{"formula": "glassy La–Hf–Zr–O–N (15.7 at.% La, 13.3 at.% Hf, 11.3 at.% Zr, 34.1 at.% O and 25.7 at.% N)", "xc": "r2SCAN+rVV10", "remark": "a learned potential made the glass", "average Born effective charge of Hf [e]": 4.52, "average Born effective charge of La [e]": 4.20, "average Born effective charge of N [e]": -3.34, "average Born effective charge of O [e]": -2.73, "average Born effective charge of Zr [e]": 4.74}
{"formula": "a-Ti-Zr-Si (30 at.% Zr and 27 at.% Si, balance Ti)", "xc": "DFT-r2SCAN", "remark": "a learned potential made the glass", "density (d) [g/cc]": 5.137, "mean number of nearest neighbours": 11.883, "average nearest-neighbor bond length [Å]": 2.942, "formation energy [eV per atom]": -0.410}
{"formula": "melt-quenched amorphous Al2MgO4", "case": "point defect Si_Al", "xc": "DFT-HSE06", "remark": "this method failed its lab check; a learned potential made the glass", "site-to-site spread (1σ) of the (+1/-1) transition level above the valence band maximum [eV]": 0.15}
{"formula": "amorphous Hf58Ta30Si12 oxide", "xc": "r2SCAN+rVV10", "remark": "a learned potential made the glass; this method failed its lab check; its conductivities tend to be low", "κ_AF at 600 K [W m⁻¹ K⁻¹]": 0.836}
{"formula": "melt-quenched amorphous Ge-Te-As-P (30 at.% Te, 27 at.% As and 7 at.% P, balance Ge)", "xc": "r2SCAN+rVV10", "remark": "a learned potential made the glass; this method failed its lab check; its conductivities tend to be low", "κ_AF at 100 K [W m⁻¹ K⁻¹]": 0.148, "κ_AF at 150 K [W m⁻¹ K⁻¹]": 0.157, "κ_AF at 200 K [W m⁻¹ K⁻¹]": 0.160, "κ_AF at 250 K [W m⁻¹ K⁻¹]": 0.162, "κ_AF at 400 K [W m⁻¹ K⁻¹]": 0.164, "κ_AF at 500 K [W m⁻¹ K⁻¹]": 0.165}
{"formula": "melt-quenched amorphous IZO (Zn:In = 76:24)", "xc": "DFT-r2SCAN", "remark": "a learned potential made the glass", "static relative permittivity": 13.604}
{"formula": "amorphous B45N40H10C5 at 2.497 g/cm³", "xc": "r2SCAN+rVV10", "remark": "a learned potential made the glass", "harmonic lattice specific heat C_V at 500 K [J g⁻¹ K⁻¹]": 1.41, "harmonic lattice specific heat C_V at 600 K [J g⁻¹ K⁻¹]": 1.58}
{"formula": "melt-quenched amorphous Te-Ge-As-Sn (26 at.% Ge, 19 at.% As and 5 at.% Sn, balance Te)", "xc": "r2SCAN+rVV10", "remark": "a learned potential made the glass; this method failed its lab check; its conductivities tend to be low", "κ_AF at 600 K [W m⁻¹ K⁻¹]": 0.138}
{"formula": "melt-quenched amorphous SiAlON (27.2 at.% Si, 12.2 at.% Al, 36.4 at.% O and 24.2 at.% N)", "xc": "r2SCAN+rVV10", "remark": "a learned potential made the glass", "density (d) [g/cc]": 2.879, "modulus of elasticity in tension [GPa]": 158.953, "average number of nearest neighbors per cation": 4.107, "average nearest-neighbor bond length [Å]": 1.736, "formation energy [eV per atom]": -2.191}
{"formula": "melt-quenched amorphous Se-Ge-Sb (20 at.% Ge and 14 at.% Sb, balance Se)", "xc": "r2SCAN+rVV10", "remark": "a learned potential made the glass; this method failed its lab check; its conductivities tend to be low", "κ_AF at 100 K [W m⁻¹ K⁻¹]": 0.127, "κ_AF at 150 K [W m⁻¹ K⁻¹]": 0.135, "κ_AF at 200 K [W m⁻¹ K⁻¹]": 0.139, "κ_AF at 250 K [W m⁻¹ K⁻¹]": 0.140, "κ_AF at 400 K [W m⁻¹ K⁻¹]": 0.143, "κ_AF at 500 K [W m⁻¹ K⁻¹]": 0.143}
{"formula": "melt-quenched amorphous Sb6TeSe3", "xc": "r2SCAN+rVV10", "remark": "a learned potential made the glass", "harmonic lattice specific heat C_V at 100 K [J g⁻¹ K⁻¹]": 0.184, "harmonic lattice specific heat C_V at 150 K [J g⁻¹ K⁻¹]": 0.206, "harmonic lattice specific heat C_V at 200 K [J g⁻¹ K⁻¹]": 0.215, "harmonic lattice specific heat C_V at 250 K [J g⁻¹ K⁻¹]": 0.219, "harmonic lattice specific heat C_V at room temperature [J g⁻¹ K⁻¹]": 0.222, "harmonic lattice specific heat C_V at 400 K [J g⁻¹ K⁻¹]": 0.224}
{"formula": "amorphous Zn65In14Ge13Si8 oxide", "xc": "DFT-r2SCAN", "remark": "a learned potential made the glass", "static relative permittivity": 12.374}
{"formula": "melt-quenched amorphous lutetium hafnium titanium oxide (Lu0.37Hf0.34Ti0.29O1.815)", "xc": "r2SCAN+rVV10", "remark": "a learned potential made the glass", "harmonic lattice specific heat C_V at 500 K [J g⁻¹ K⁻¹]": 0.373, "harmonic lattice specific heat C_V at 600 K [J g⁻¹ K⁻¹]": 0.385}
{"formula": "melt-quenched amorphous ITO (Sn:In = 51:49)", "xc": "r2SCAN+rVV10", "remark": "a learned potential made the glass", "harmonic lattice specific heat C_V at 100 K [J g⁻¹ K⁻¹]": 0.160, "harmonic lattice specific heat C_V at 150 K [J g⁻¹ K⁻¹]": 0.234, "harmonic lattice specific heat C_V at 200 K [J g⁻¹ K⁻¹]": 0.292, "harmonic lattice specific heat C_V at 250 K [J g⁻¹ K⁻¹]": 0.335, "harmonic lattice specific heat C_V at room temperature [J g⁻¹ K⁻¹]": 0.366, "harmonic lattice specific heat C_V at 400 K [J g⁻¹ K⁻¹]": 0.405}
{"formula": "glassy Ti₁₆.₃La₁₀.₉Nb₆.₈O₆₆", "xc": "r2SCAN+rVV10", "remark": "a learned potential made the glass", "harmonic lattice specific heat C_V at 100 K [J g⁻¹ K⁻¹]": 0.199, "harmonic lattice specific heat C_V at 150 K [J g⁻¹ K⁻¹]": 0.300, "harmonic lattice specific heat C_V at 200 K [J g⁻¹ K⁻¹]": 0.376, "harmonic lattice specific heat C_V at 250 K [J g⁻¹ K⁻¹]": 0.433, "harmonic lattice specific heat C_V at room temperature [J g⁻¹ K⁻¹]": 0.475, "harmonic lattice specific heat C_V at 400 K [J g⁻¹ K⁻¹]": 0.528}
{"formula": "amorphous Zn70Sn30 oxide", "xc": "r2SCAN+rVV10", "remark": "a learned potential made the glass", "harmonic lattice specific heat C_V at 500 K [J g⁻¹ K⁻¹]": 0.510, "harmonic lattice specific heat C_V at 600 K [J g⁻¹ K⁻¹]": 0.525}